{"compound": "irarsite (AsIrS)", "space_group": "P2_13, #198", "method": "vdW-DF3-opt2", "mass per unit volume [g/cm^3]": 10.08, "energy above the lowest-energy combination of other phases [meV/atom]": -149, "lab value": "AsIrS (pyrite-type derivative): density 10.23 g/cm³ (298 K, X-ray density)"}
{"compound": "TiV2Mo", "space_group": "Fm-3m", "method": "PBE", "mass per unit volume [g/cm^3]": 6.91, "cohesive energy per atom [eV/atom]": 5.60, "N(E_F) [per eV per atom]": 1.91}
{"compound": "orthorhombic Br4I2MoSc", "space_group": "Pmma, #51", "method": "r2SCAN+U+rVV10", "mass per unit volume [g/cm^3]": 4.44, "energy above the lowest-energy combination of other phases [meV/atom]": 40}
{"compound": "LuPt2Si2", "space_group": "C2/m", "method": "r²SCAN", "mass per unit volume [g/cm^3]": 12.16, "energy above the lowest-energy combination of other phases [meV/atom]": 29, "cohesive energy per atom [eV/atom]": 6.06, "N(E_F) [per eV per atom]": 0.28}